Calculated properties

## ZrTi2S3Se3 (Cm, #8)
r2SCAN+D3(BJ) results
ρ: 4.398 g/cm3
mean distance to the closest neighbouring atom: 2.479 Å
a: 13.35 Å
cell length b: 3.562 Å
c: 8.634 Å
β (conventional cell): 106.9 deg

## VTi2Pt2S10 (P-3m1, #164)
r2SCAN+D3(BJ) results
ρ: 5.032 g/cm3
mean distance to the closest neighbouring atom: 2.397 Å
a: 3.444 Å
c: 27.54 Å
mean distance d_avg of the 6 nearest atoms from the Ti site: 2.426 Å

## PbHgSSe (P2/m, #10)
r2SCAN results
ρ: 8.555 g/cm3
mean distance to the closest neighbouring atom: 2.898 Å
a: 7.166 Å
cell length b: 4.155 Å
c: 7.167 Å
β (conventional cell): 109.3 deg

## CdIrSn2 (Cmcm, #63)
r2SCAN results
ρ: 10.73 g/cm3
mean distance to the closest neighbouring atom: 2.769 Å
a: 4.106 Å
cell length b: 9.938 Å
c: 8.221 Å
mean distance d_avg of the 13 nearest atoms from the Cd site: 3.231 Å

## Na3SF (Pm-3m, #221)
HSE06 results
ρ: 2.327 g/cm3
mean distance to the closest neighbouring atom: 2.387 Å
a: 4.408 Å
mean distance d_avg of the 2 nearest atoms from the Na site: 2.204 Å

## C8H6I2N2 (Pca2_1, #29)
r2SCAN+D3(BJ) results
ρ: 2.691 g/cm3
mean distance to the closest neighbouring atom: 1.283 Å
a: 13.99 Å
cell length b: 6.204 Å
c: 10.92 Å
average distance from the I site to the atoms in its nearest-neighbour shell: 2.098 Å

## TaHf5O12 (C2/m, #12)
r2SCAN results
ρ: 9.479 g/cm3
mean distance to the closest neighbouring atom: 2.058 Å
a: 9.313 Å
cell length b: 6.833 Å
c: 7.498 Å
β (conventional cell): 111.7 deg

## FeNi3S4 (P-43m, #215)
PBEsol results
ρ: 4.676 g/cm3
mean distance to the closest neighbouring atom: 2.162 Å
a: 5.039 Å
mean distance d_avg of the 4 nearest atoms from the Fe site: 2.156 Å

## Tb3ZrAs4 (Cmmm)
PBEsol results
ρ: 8.011 g/cm3
mean distance to the closest neighbouring atom: 2.790 Å
a: 8.014 Å
cell length b: 11.28 Å
c: 3.978 Å
mean distance d_avg of the 6 nearest atoms from the Tb site: 2.843 Å

## Au5InS4 (P-1, #2)
PBEsol results
ρ: 9.503 g/cm3
mean distance to the closest neighbouring atom: 2.338 Å
a: 4.066 Å
cell length b: 7.571 Å
c: 7.715 Å
mean distance d_avg of the 6 nearest atoms from the In site: 2.710 Å

## KBiNb2O6 (I-42m, #121)
r2SCAN results
ρ: 6.789 g/cm3
mean distance to the closest neighbouring atom: 2.148 Å
a: 5.657 Å
c: 8.101 Å
mean distance d_avg of the 12 nearest atoms from the Bi site: 2.843 Å

## RaCrS2 (P4/nmm), spins alternating (100) planes
r2SCAN results
ρ: 5.592 g/cm3
mean distance to the closest neighbouring atom: 2.646 Å

## Fe3In (Pm-3n, #223)
r2SCAN results
ρ: 8.301 g/cm3
mean distance to the closest neighbouring atom: 2.488 Å
a: 4.834 Å
mean distance d_avg of the 12 nearest atoms from the In site: 2.702 Å

## MgHg2SeTe2 (Immm)
PBEsol results
ρ: 8.235 g/cm3
mean distance to the closest neighbouring atom: 2.870 Å
a: 4.200 Å
cell length b: 5.743 Å
c: 12.70 Å
mean distance d_avg of the 6 nearest atoms from the Hg site: 2.964 Å

## Cd4IrAuIn2 (P-6m2)
r2SCAN results
ρ: 10.69 g/cm3
mean distance to the closest neighbouring atom: 2.769 Å
a: 4.656 Å
mean distance d_avg of the 11 nearest atoms from the Cd site: 3.055 Å

## InGaNSb (P3m1, #156)
r2SCAN results
ρ: 6.401 g/cm3
mean distance to the closest neighbouring atom: 2.360 Å
a: 3.432 Å
c: 16.29 Å
average distance from the Ga site to the atoms in its nearest-neighbour shell: 2.031 Å

## Li3NbSeTe3 (R3m, #160)
PBEsol results
ρ: 3.615 g/cm3
mean distance to the closest neighbouring atom: 2.536 Å
a: 8.822 Å
c: 11.77 Å
mean distance d_avg of the 6 nearest atoms from the Li site: 2.886 Å

## Sr2PbO4 (P2_1/c, #14)
HSE06 results
ρ: 6.173 g/cm3
mean distance to the closest neighbouring atom: 2.169 Å
mean distance d_avg of the 4 nearest atoms from the Pb site: 2.058 Å

## ScNi2InN (P4/mmm)
r2SCAN results
ρ: 7.115 g/cm3
mean distance to the closest neighbouring atom: 2.199 Å
a: 4.036 Å
c: 4.173 Å
mean distance d_avg of the 2 nearest atoms from the Ni site: 2.018 Å

## ordered Ba0.5Ca0.5Mg2Sb2 (Cmmm, #65)
HSE06 results
ρ: 4.304 g/cm3
mean distance to the closest neighbouring atom: 3.030 Å
a: 6.348 Å
cell length b: 14.62 Å
c: 6.333 Å
mean distance d_avg of the 4 nearest atoms from the Sb site: 2.869 Å

## Ga6P2BiSb3 (P3m1)
r2SCAN results
ρ: 5.532 g/cm3
mean distance to the closest neighbouring atom: 2.528 Å
a: 4.193 Å
c: 20.79 Å
mean distance d_avg of the 4 nearest atoms from the Bi site: 2.672 Å

## Cd8Ge (I4/mmm)
r2SCAN results
ρ: 8.341 g/cm3
mean distance to the closest neighbouring atom: 3.104 Å
a: 9.324 Å
c: 4.451 Å
mean distance d_avg of the 12 nearest atoms from the Cd site: 3.122 Å

## BaMgAg (P4/nmm, #129)
r2SCAN results
ρ: 4.696 g/cm3
mean distance to the closest neighbouring atom: 3.101 Å
a: 4.713 Å
c: 8.580 Å
mean distance d_avg of the 4 nearest atoms from the Ag site: 2.879 Å

## MoTa3Co7Cu (P3m1)
PBEsol results
ρ: 12.68 g/cm3
mean distance to the closest neighbouring atom: 2.454 Å
a: 4.717 Å
c: 7.580 Å
mean distance d_avg of the 16 nearest atoms from the Mo site: 2.783 Å